compound & space group & system & theory & result \\
\hline
δ-SnAu & - & - & PBEsol+SOC & density of states N(E) averaged over approximately EF ± 0.2 eV 0.336 states/eV per atom; average Fermi velocity 10.93 10⁵ m/s \\
TiNb6In intermetallic & Pm-3 & - & MS2 & density of states N(E) averaged over approximately EF ± 0.2 eV 1.233 states/eV per atom \\
Ca2Pt3Au intermetallic & R-3m & - & DFT-PBEsol & density of states N(E) averaged over approximately EF ± 0.2 eV 0.618 states/eV per atom; GH 58.40 GPa; VRH Young's modulus 153.4 GPa; C11 230.7 GPa; C12 97.80 GPa; C13 88.13 GPa \\
VCdAg2S2Te2 & Fmm2 & - & DFT-r2SCAN & density of states N(E) averaged over approximately EF ± 0.2 eV 0.221 states/eV per atom; spin polarization near the Fermi level 52.32 %; highest spin moment of any atom 1.270 μ_B \\
Zr3S4Te2 & P-3m1 & -1% biaxial strain parallel to (0001) & rVV10 & density of states N(E) averaged over approximately EF ± 0.2 eV 0.285 states/eV per atom; energy difference ΔE with respect to the unstrained lattice 2.062 meV per atom; average in-plane stress (σxx + σyy)/2 (tensile > 0) -1.102 GPa \\
AuGeAs2 & C2/m & +2% biaxial strain in the (100) plane & r2SCAN+SOC & density of states N(E) averaged over approximately EF ± 0.2 eV 0.293 states/eV per atom; average Fermi velocity 9.129 10⁵ m/s; energy difference ΔE with respect to the unstrained lattice 7.531 meV per atom; average in-plane stress (σxx + σyy)/2 (tensile > 0) 2.854 GPa \\
MgZrZn intermetallic & P4/nmm & +1.2% biaxial strain parallel to (001) & DFT-HSE06 & density of states N(E) averaged over approximately EF ± 0.2 eV 0.491 states/eV per atom; energy difference ΔE with respect to the unstrained lattice 2.072 meV per atom; average in-plane stress (σxx + σyy)/2 (tensile > 0) 1.158 GPa \\
ScIn2Al intermetallic & I-4m2 & - & DFT-PBEsol & density of states N(E) averaged over approximately EF ± 0.2 eV 0.571 states/eV per atom; average Fermi velocity 6.346 10⁵ m/s; GH 46.81 GPa; VRH Young's modulus 115.9 GPa; C11 127.0 GPa; C12 58.66 GPa \\
Rh & P63/mmc & +1% biaxial strain parallel to (0001) & DFT-HSE06 & density of states N(E) averaged over approximately EF ± 0.2 eV 1.120 states/eV per atom; average Fermi velocity 4.636 10⁵ m/s \\
Mg2Sc6O & Fm-3m & - & DFT-r2SCAN & density of states N(E) averaged over approximately EF ± 0.2 eV 0.937 states/eV per atom; GH 43.91 GPa; VRH Young's modulus 107.8 GPa; C11 101.9 GPa; C12 48.11 GPa; C44 60.97 GPa \\
platinum cobalt oxide PtCoO2 & R-3m & - & HISS & density of states N(E) averaged over approximately EF ± 0.2 eV 0.051 states/eV per atom \\
La2PdZnAs2O2 & P-4m2 & +2.4% biaxial strain in the (110) plane & DFT-r2SCAN & density of states N(E) averaged over approximately EF ± 0.2 eV 0.457 states/eV per atom; energy difference ΔE with respect to the unstrained lattice 8.353 meV per atom; average in-plane stress (σxx + σyy)/2 (tensile > 0) 2.898 GPa \\